DFT-r2SCAN predicts that a (001)-oriented monoclinic RhBi2 surface (12.3 Å film) has a surface energy σ of 0.77 J m⁻².
bond-order (force field) gives a (100)-oriented orthorhombic CdZn2Te3 surface (Cmc21) (6.6 Å film) a surface energy σ of 0.71 J m⁻².
DFT-r2SCAN gives a (001)-oriented monazite-type SrSeO4 surface (6.9 Å film) a surface energy σ of 0.41 J m⁻².
DFT-PBEsol gives a (100)-oriented orthorhombic Al2PAs surface (Pmn21) (9.8 Å film) a surface energy σ of 0.80 J m⁻².
PET-OMAD-S (machine-learned potential) gives a (100)-oriented tetragonal HfAgZn surface (I4mm) (7.6 Å film) a surface energy σ of 1.79 J m⁻².
DFT-HSE06 predicts that a (10-10)-oriented hexagonal ZrIrAs surface (P-62m) (17.0 Å film) (remark: doubtful: it includes the strain energy of another functional's geometry) has a surface energy σ of 1.84 J m⁻².
DFT-HSE06 predicts that a (100)-oriented orthorhombic VPd2 surface (Immm) (12.1 Å film) (remark: doubtful: it includes the strain energy of another functional's geometry) has a surface energy σ of 1.95 J m⁻².
MS-PBEl predicts that a (110)-oriented cubic CaPdBi surface (F-43m) (9.5 Å film) (remark: doubtful: it includes the strain energy of another functional's geometry) has a surface energy σ of 0.68 J m⁻².